Calculations on Ag3RuBr7 (silver ruthenium bromide) (Cm) with r2SCAN+rVV10 yield a spin polarization P of the electric current of -91 %.